First-principles data

Formula	Symmetry	Case	Functional	Result
TiGe$_2$	Immm	same cell size and shape as TiSi$_2$	PBE	DOS at the Fermi level 0.477 states/eV per atom; mean Fermi speed 6.348 10⁵ m/s
Cr$_2$Rb$_2$Cs$_4$O$_7$	P2$_1$/c	-	PBE+U	average volume per atom 23 Å3/atom
VNb$_5$Cr$_3$O$_{21}$	Cm	-	PBE+U	maximum local spin moment 2.780 Bohr magnetons
GeSSe	P3m1	-	PBE+D3(BJ)	ΔH$_f$ -0.2 eV atom⁻¹
rhombohedral GeSe	R3m	-	PET-MAD-S 1.6 (machine-learned potential)	arithmetic mean of the Voigt and Reuss shear moduli 21.74 GPa; Young's modulus (Voigt–Reuss–Hill average) 52.89 GPa; elastic constant C$_{11}$ 83.32 GPa; elastic constant C$_{12}$ 20.72 GPa; elastic constant C$_{13}$ 24.61 GPa; elastic constant C$_{33}$ 25.37 GPa
TaAl$_2$	P6/mmm	-	RPBE	average volume per atom 17 Å3/atom
AuInK$_6$S$_4$	R$\bar{3}$	-	PBE	calculated energy gap 0.8 eV
B$_2$NP	R3m	+1.6% uniaxial deformation along [0001]	LAK	calculated E$_g$^dir 1.598 eV